## CdZrSi2O7 (space group C2)
HLE16 results
remark: doubtful
direction-averaged hole mass mh (harmonic mean): 3.658 m0